Computed values

According to DFT-r2SCAN, BaBe2Si2O7 [Pmn21] has a phonon MFP at 50% of cumulative κL at 300 K from the Boltzmann transport equation with r2SCAN of 21.6 nm, a Tr(κL)/3 of the isotopically pure material at 300 K (BTE, r2SCAN functional) of 5.86 W/m·K and a proportion of heat-carrying phonon scattering due to four-phonon interactions in an r2SCAN BTE calculation at 300 K of 5.4 %.
According to DFT-r2SCAN, AgTe2 [Pa-3] has a phonon MFP at 50% of cumulative κL at 300 K from the Boltzmann transport equation with r2SCAN of 8.7 nm, a proportion of heat-carrying phonon scattering due to four-phonon interactions in an r2SCAN BTE calculation at 300 K of 11.0 % and a r2SCAN gain in phonon thermal conductivity at 300 K with all elements monoisotopic of 0.2 %.
According to DFT-r2SCAN, crednerite CuMnO2 has a phonon MFP at 50% of cumulative κL at 300 K from the Boltzmann transport equation with r2SCAN of 92.2 nm and a proportion of heat-carrying phonon scattering due to four-phonon interactions in an r2SCAN BTE calculation at 300 K of 13.9 %.
At the DFT-r2SCAN level, BiCu3Se4 [#121] shows a phonon MFP at 50% of cumulative κL at 300 K from the Boltzmann transport equation with r2SCAN of 30.8 nm and a proportion of heat-carrying phonon scattering due to four-phonon interactions in an r2SCAN BTE calculation at 300 K of 12.8 %.
At the r2SCAN+rVV10 level, In2SbAs [#122] shows a phonon MFP at 50% of cumulative κL at 300 K from the Boltzmann transport equation with r2SCAN of 411.0 nm and a proportion of heat-carrying phonon scattering due to four-phonon interactions in an r2SCAN BTE calculation at 300 K of 18.8 %.
At the DFT-r2SCAN level, Sc2GaTe [#63] shows a phonon MFP at 50% of cumulative κL at 300 K from the Boltzmann transport equation with r2SCAN of 28.5 nm and a proportion of heat-carrying phonon scattering due to four-phonon interactions in an r2SCAN BTE calculation at 300 K of 10.4 %.
According to DFT-r2SCAN, Cu4MnSe4 [I-42m] has a phonon MFP at 50% of cumulative κL at 300 K from the Boltzmann transport equation with r2SCAN of 94.0 nm and a proportion of heat-carrying phonon scattering due to four-phonon interactions in an r2SCAN BTE calculation at 300 K of 12.8 %.
According to r2SCAN+rVV10, HgZnSn2As4 [#82] has a phonon MFP at 50% of cumulative κL at 300 K from the Boltzmann transport equation with r2SCAN of 136.4 nm and a proportion of heat-carrying phonon scattering due to four-phonon interactions in an r2SCAN BTE calculation at 300 K of 23.0 %.
According to DFT-r2SCAN, Dy5Ru2Te2 [Cmce] has a phonon MFP at 50% of cumulative κL at 300 K from the Boltzmann transport equation with r2SCAN of 3.7 nm and a four-phonon contribution to the total scattering rate of heat-carrying phonons at 300 K (r2SCAN) of 5.8 %.
At the r2SCAN+rVV10 level, Bi2ScS4Cl [#12] shows a phonon MFP at 50% of cumulative κL at 300 K from the Boltzmann transport equation with r2SCAN of 6.8 nm, a Tr(κL)/3 of the isotopically pure material at 300 K (BTE, r2SCAN functional) of 1.69 W/m·K, a proportion of heat-carrying phonon scattering due to four-phonon interactions in an r2SCAN BTE calculation at 300 K of 15.3 % and a maximum directional lattice thermal conductivity at 300 K from the Boltzmann transport equation with r2SCAN of 2.68 W/m·K.
According to r2SCAN+rVV10, GeS2 [R-3m] has a phonon MFP at 50% of cumulative κL at 300 K from the Boltzmann transport equation with r2SCAN of 34.4 nm, a Tr(κL)/3 of the isotopically pure material at 300 K (BTE, r2SCAN functional) of 8.44 W/m·K, a proportion of heat-carrying phonon scattering due to four-phonon interactions in an r2SCAN BTE calculation at 300 K of 4.2 % and an increase in lattice thermal conductivity on isotopic purification at 300 K (dispersion-corrected r2SCAN) of 1.7 %.
At the DFT-r2SCAN level, Zr2N2Po [P63/mmc] shows a phonon MFP at 50% of cumulative κL at 300 K from the Boltzmann transport equation with r2SCAN of 34.3 nm and a proportion of heat-carrying phonon scattering due to four-phonon interactions in an r2SCAN BTE calculation at 300 K of 4.2 %.